{"compound": "clean amorphous HfO₂ surface", "system": "surface Hf atom (bonded to 6 O; 2.1 Å below the surface's top heavy atom)", "method": "r²SCAN+rVV10", "remark": "one small patch, and a learned potential made the glass", "shortest bond length Hf-O [Å]": 1.97, "longest bond length Hf-O [Å]": 2.52}
{"compound": "(101) face of alpha-cristobalite SiO₂ carrying 4.9 hydroxyls per square nanometre as single silanols", "system": "Hf atom (in Cl3H3HfO4Ta; bonded to 2 O and 3 Cl, and to O of the surface) of the adsorbed product of the step Ta-O-H* + HfCl4 → Ta-O-HfCl3* + HCl (earlier: TaCl5 binds at O-H and loses Cl as HCl, then H2O replaces the grafted group's Cl with OH, releasing HCl (four times)), areal coverage of 0.61 per square nanometer", "method": "r²SCAN+rVV10", "remark": "the product may have lower forms", "shortest bond length Hf-O [Å]": 2.00, "longest bond length Hf-O [Å]": 2.15, "shortest bond length Hf-Cl [Å]": 2.32, "longest bond length Hf-Cl [Å]": 2.42, "bond length Hf-O (to the surface) [Å]": 2.61, "height above the adsorbate-free surface's top heavy atom [Å]": 2.3}